compound, space group, system, lab value, functional, remark, result
PbCl2, "P4_2/mnm, #136", -, PbCl2 (Pnma): density 5.85 g/cm³ (293 K), PBE, -, D_calc 4.453 g/cc; average nearest-neighbor distance 2.923 Å; lattice parameter a 6.817 Å; lattice parameter c 4.463 Å; average nearest-neighbor distance at the 3-coordinate Cl site 2.927 Å
Zr4Co7Ge6, "Im-3m, #229", -0.5% uniaxial strain along [001], -, PBE, -, "electronic density of states near the Fermi level (within about 0.4 eV) 0.532 states/eV per atom; energy relative to the unstrained structure 0.255 meV/atom; uniaxial stress (+ tensile, − compressive) -1.135 GPa"
LuGa3O6, "Cm, #8", -, -, PBEsol, -, electron band mass 0.26 m_e
HfZrSn2Se8, -, "nanosheet, -2.4% uniaxial strain along a shortest lattice vector", -, LDA, -, "σ_2D (uniaxial, tensile positive) -0.766 N/m"
Li2Ag4ZnPb, R-3m, -, -, PET-OMat-S (machine-learned potential), -, mean atomic volume 18.0 Å³/atom
SnCu3O4, "P2/m, #10", at 1.5 GPa, -, HSE06, -, net magnetic moment μ 0.12 μB per atom
PI3, R-3, -0.5% uniaxial strain along [1-100], -, PBEsol+D3(BJ), -, calculated minimum direct band gap 2.100 eV
CaInAs, "P-62m, #189", -, -, PBE, -, total density of states (TDOS) at E_F 0.523 states/eV per atom
Li2SrNb2O7, I4/mmm, -2% biaxial strain in the (001) plane, -, PET-OMat-S (machine-learned potential), -, energy relative to the unstrained structure 10.07 meV/atom; mean biaxial stress (tension positive) -6.608 GPa
TiSSe, "C2/m, #12", -, -, PBE+D3(BJ), -, average nearest-neighbor distance at the 6-coordinate Ti site 2.475 Å
RuCoNi3Al5, "Amm2, #38", "+3% uniaxial strain along [010], other dimensions held", -, PET-OMat-S (machine-learned potential), -, "energy relative to the unstrained structure 9.578 meV/atom; uniaxial stress (+ tensile, − compressive) 8.052 GPa"
RuMnO4, "C2/m, #12", -, -, PBE+U, -, E_f -1.55 eV per atom
HgZn4Se3Te2, R3m, -, -, SevenNet-l3i5 (machine-learned potential), -, E_f -0.50 eV per atom
Sn3As4, "P6_3/m, #176", -, -, PET-MAD-S 1.6 (machine-learned potential), -, mean atomic volume 33.0 Å³/atom
CsRbAgInI6, "F-43m, #216", -, -, PET-MAD-S 1.6 (machine-learned potential), -, Voigt–Reuss–Hill shear modulus 11.24 GPa; Hill Young's modulus E_H 29.05 GPa; elastic constant C11 44.71 GPa; elastic constant C12 12.54 GPa; elastic constant C44 8.81 GPa
PbSnTe2, "P4/mmm, #123", -0.75% uniaxial strain along [100], -, PET-MAD-S 1.6 (machine-learned potential), -, min. optical phonon freq. at Γ (imag. as negative) -45.89 cm⁻¹
ordered MnSe0.5Te0.5, "P-6m2, #187", -0.5% biaxial strain in the (11-20) plane, -, LDA, -, average band velocity magnitude at E_F 3.302 10⁵ m/s; largest on-site spin moment 4.131 μB; energy relative to the unstrained structure 0.411 meV/atom; mean biaxial stress (tension positive) -0.592 GPa
FeScO3, "R32, #155", -, -, MACE-MPA-0 (machine-learned potential), -, incompressibility 173 GPa
Nb2Ti6Si7Ge, "Pmmm, #47", at 2 GPa, -, r2SCAN, -, distance from silicon to the furthest atom in its first coordination sphere 2.943 Å; volume strain ε_V -1.583 %
PtNi2, "P2_1/m, #11", spins ferromagnetic, -, LDA, -, electronic density of states near the Fermi level (within about 0.2 eV) 1.625 states/eV per atom; spin polarization ratio near the Fermi energy -62.55 %; largest on-site spin moment 0.688 μB
ZnSiN2, R3m, at 5 GPa, -, PBE+D3(BJ), -, calculated minimum direct band gap 0.877 eV
Pb2NbSnO6, P4/mmm, -, -, RPBE, -, E_f -1.54 eV per atom
Gd2OTe2, "P2_1/c, #14", -, -, PBE+U, -, mean atomic volume 26.0 Å³/atom
Al2B2N3P, "P-6m2, #187", -, -, PBE+D3(BJ), -, mean atomic volume 12.7 Å³/atom
A-type La2O3, -, -4.5% biaxial strain in the (11-20) plane, -, MACE-MPA-0 (machine-learned potential), -, energy relative to the unstrained structure 30.03 meV/atom; mean biaxial stress (tension positive) -6.835 GPa
Ba2TiSnO6, "Fm-3m, #225", at 2 GPa, -, optB88-vdW, -, mean atomic volume 13.7 Å³/atom
GaAl3Sb2As2, "R3m, #160", -, -, PET-OMAD-S (machine-learned potential), without LO-TO splitting, top zone-centre optical mode 354 cm⁻¹
PbSi5, P3m1, +2.4% uniaxial strain along [0001], -, PBEsol, -, mean atomic volume 23.0 Å³/atom
Ir2PtCoSi4, "Pm, #6", -, -, MACE-MPA-0 (machine-learned potential), -, Voigt–Reuss–Hill shear modulus 89.23 GPa; Hill Young's modulus E_H 232.8 GPa; isotropic Poisson ratio (VRH) 0.305; longitudinal wave velocity of the polycrystalline aggregate 5.351 km/s; transverse wave speed c_T in a polycrystalline solid 2.837 km/s; θ_D from elastic constants 391.1 K
antiperovskite Co3GaN, -, -, -, LAK, -, net magnetic moment μ 0.76 μB per atom
Cu2AgF4, "Cmmm, #65", -, -, PBEsol, -, net magnetic moment μ 0.14 μB per atom
Cu3VSe2S2, "Cmm2, #35", -, -, PBE, -, hole conductivity effective mass (directional harmonic mean) 0.641 m_e